DFT results

Calculations on self-trapped holes (a peroxide at charge +2) in amorphous Ga-Zn oxide (Ga:Zn = 2:1) (on atoms within a few Å of an O site at the top of the valence band, originally bonded to Ga at 1.85 Å, Zn at 1.91 Å, Zn at 1.94 Å, Fermi level at the conduction band minimum, against the perfect film) with HSE06 (relaxed in HSE06) (remark: a learned potential made the glass; not checked against measurements, and a related check on crystals missed; one site in one model) yield an E_f (q = +2) of 5.48 eV and an E_f (q = +1) of 2.95 eV. Calculations on 3-atom indium cluster on the (110) surface of tungsten (lowest flat-lying form) with r2SCAN+rVV10 yield a minimum In-In interatomic distance in the cluster of 3.02 Å, a d_min to surface W of 2.79 Å, an overall charge state of the cluster from Bader charge analysis of 0.13 e, a cluster net spin magnetic moment from Hirshfeld analysis of 0.0 μB and an adhesion energy of the cluster to the support, without cluster relaxation energy (positive = attractive) of 7.41 eV. Calculations on an m-ZrO2 (-111) slab in vacuum (P21/c, 5 cation layers) (with 4 × (O replaced by NH) on each face per 44 Å² cell) with r2SCAN+rVV10 (remark: not checked against measurements; sensitive to the arrangement of H; the k-mesh can miss a band edge) yield an average ionization potential of the two surfaces of 4.84 eV, an electron affinity referenced to the mean vacuum level of the two surfaces of 1.25 eV and a calculated bandgap energy (counting any surface states) of 3.60 eV. With LAK on r2SCAN geometries, we obtain for an O atom (bonded to 4 In and 1 Zn; 2.93 Å from the defect) at interstitial H (charge -1; as a hydroxyl; nearest metals Zn at 2.1 Å, In at 2.5 Å, In at 2.5 Å, In at 2.6 Å and In at 3.2 Å) in amorphous In-Zn-O with In:Zn = 5:1 (remark: such values missed their lab check; a learned potential made the glass; it may ionize in a larger cell; metals trap two of the electrons, and in HSE06 such forms are almost never as stable as charge +1) a ¹⁷O NMR quadrupolar coupling parameter C_Q of -0.93 MHz. With r2SCAN-D4//ωB97X-D3(BJ), we obtain for gaseous n-C3F7OCF=CF2 (name: perfluoro(propyl vinyl ether)) (remark: not checked against measurements) a vertical electron detachment energy of the anion of 2.22 eV. Calculations on Ti-substituted Pbca Hf0.5Zr0.5O2 (antipolar orthorhombic), Ti/(all cations) = 6.25% (clamped to the polar phase's (001) plane at +3% biaxial strain, in its own lowest orientation, one quasi-random Hf15Zr15Ti2O64 cell) with PBEsol (remark: not checked against measurements) yield a pseudocubic lattice parameter, shortest axis of 4.866 Å, a median of the three pseudocubic lattice parameters of 5.164 Å and a pseudocubic long-axis length of 5.391 Å. With DD-PBE0, we obtain for hydrogen interstitial in a-InGaZnO4 (168-atom sample no. 2) (remark: a learned potential made the glass; not checked against measurements) a thermodynamic transition level (+1/-1) below E_C (most favorable site per charge state, only hydride configurations at q = -1) of -0.39 eV and an E_C − ε(+1/-1) with each charge state at its lowest-energy site of -0.31 eV. Calculations on the reaction CH3CHCH2* → CH2CHCH2* + H* on Al/Rh-terminated RhAl(110) with r2SCAN+rVV10//rev-vdW-DF2 (remark: the same calculation in rev-vdW-DF2 missed its lab check) yield an activation energy from the adsorbed reactant of 0.64 eV and a transition-state energy referenced to the vapor-phase reactant of -0.56 eV.